First-principles data

| Crystal | Space group | Case | Theory | Remark | Result |
|---|---|---|---|---|---|
| NbPt3 | - | (100) thin film, ≈9 Å thick, Pt → Pd substitution at the outermost Pt sites | hybrid DFT (HSE06) | - | density of states within about 0.2 eV of the Fermi energy 0.540 states/eV per atom |
| BaAlGaB2O7 | R3 | - | DFT (r2SCAN) | - | conduction-band effective mass 0.56 mₑ |
| RuCo2Ni2Si10 | I4/mmm | substitutional Sn impurity at the Si site (next to 2 Co, 2 Ni and 6 Si), doped with 5% tin | DFT (r2SCAN) | doubtful: the cells may differ in a second way, such as a distortion that only some of them made, so their differences needn't come from the stated change | density of states within about 0.4 eV of the Fermi energy 0.280 states/eV per atom |
| 4Hc-TaSe2 | - | substitutional Ti impurity at the Ta site (site 1 of 2), 1 out of 16 | vdW-DF-cx | doubtful: the cells may differ in a second way, such as a distortion that only some of them made, so their differences needn't come from the stated change | density of states within about 0.4 eV of the Fermi energy 0.637 states/eV per atom |
| Y3Au4Si4 | Immm | Ag substituting for Au (3-fold site), 25% Ag | r2SCAN+SOC | - | density of states within about 0.4 eV of the Fermi energy 0.354 states/eV per atom |
| NiCu | R-3m | - | MEAM (force field) | - | cell volume per atom 11.3 Å³ per atom |
| Ge2Si3C3 | Pm | substitutional Al impurity at the C site (site 1 of 3), 1 out of 12 | GFN1-xTB (tight binding) | - | density of states within about 0.4 eV of the Fermi energy 0.097 states/eV per atom |
| Rh2Al5 | P63/mmc | substitutional Mg impurity at the Al site (next to 8 Al and 4 Rh), 1 out of 20 | rev-vdW-DF2 | doubtful: it includes the strain energy of another functional's geometry | substitutional energy 0.66 eV |
| TiIrP | Pnma | neutral O interstitial, 24-site supercell | PBEsol+U | - | density of states within about 0.4 eV of the Fermi energy 0.337 states/eV per atom |
| Cr2CoGe | F-43m | substitutional Al impurity at the Ge site, 1 out of 8 | DFT (r2SCAN) | doubtful | density of states within about 0.4 eV of the Fermi energy 0.516 states/eV per atom; degree of spin polarisation around EF 84.63 %; total spin moment per cell 7.252 μB; highest spin magnetic moment among all atomic sites 2.829 μB |
| Pt4PdCu7 | P-3m1 | substitutional Cd impurity at the Cu site (site 1 of 4), doped with 14.3% cadmium | WC | - | density of states within about 0.4 eV of the Fermi energy 0.459 states/eV per atom |
| Zr3Pd4Sb4 | P1 | neutral Sb vacancy (site 3 of 4), 33-site supercell | DFT (r2SCAN) | - | density of states within about 0.4 eV of the Fermi energy 0.381 states/eV per atom |
| Cs2Zn2STe2 | C2/m | - | r2SCAN+D4 | - | cell volume per atom 33.7 Å³ per atom |
| Sb2Se2Te | R3m | - | DFT (LDA) | - | theoretical maximum bandgap in the neighbourhood of the Fermi energy 0.445 eV; theoretical E_gap (HOMO-LUMO) 0.445 eV |
| ordered Cd0.5Zn0.5S0.75Te0.25 | Pm | neutral Cd vacancy (next to 4 S), 32-atom supercell, referenced to the pure elements | DFT (PBEsol) | - | defect formation energy 3.23 eV |
| Ba3Cu2O5 | Immm | (010) face, 6.1 Å slab | DFT (r2SCAN) | - | surface formation energy 0.81 J m-2 |